| Compound | Space group | Case | Theory | Seebeck coefficient S at T = 900 K and doping concentration 1e+18 cm⁻³ [uV/K] | Seebeck coefficient S at T = 900 K and doping concentration 1e+19 cm⁻³ [uV/K] | Seebeck coefficient S at T = 900 K and doping concentration 1e+20 cm⁻³ [uV/K] | Seebeck coefficient S at T = 900 K and doping concentration 1e+21 cm⁻³ [uV/K] |
|---|---|---|---|---|---|---|---|
| LiBaBS3 | P2_1/c, #14 | valence-band holes | HSE06 with spin–orbit coupling | 682 | 484 | 288 | 107 |